Computed values

Within transition-state theory on rev-vdW-DF2//r2SCAN+rVV10, the reaction WF6 → WF5* + F* at a full inhibitor layer of acetylacetone (enol) (bound by Hacac → C5H7O2* + ½ H2; 2.7 per nm²) on bare (110) face of tungsten (1.48 nm² slab cell, gas phase at 10 Pa) (remark: not checked against measurements; the adsorbed precursor is ionized, so this holds only at about one per cell; the inhibitors move aside, over an unknown barrier; the top may be a constrained point on the way into the layer; with estimated vibrations) is found to have a log10 of the forward rate constant from the adsorbed state (s⁻¹) at 400 °C of -1.5.
The reaction N-H* + RuO4 → N-RuO3(OH)* on β-Si3N4(0001) with 6.0 Cl and 6.0 NH per nm² (1.50 nm² cell, gas at 10 Pa) was studied in transition-state theory on HSE06-D3(BJ)//r2SCAN+rVV10 (remark: r2SCAN+rVV10 missed its lab check on sticking probabilities; with estimated vibrations), where its log10 of the forward rate constant from the adsorbed state (s⁻¹) at 250 °C equals -20.1.